First-principles data

| Formula | Method | Ea,app (from the gas-phase reactant) [eV] |
|---|---|---|
| the reaction cyclo[CH(CH2CH3)CH2CH2CH2CH2]* → cyclo[C(CH2CH3)CH2CH2CH2CH2]* + H* on Co(0001) | RPBE//rev-vdW-DF2 | 2.09 |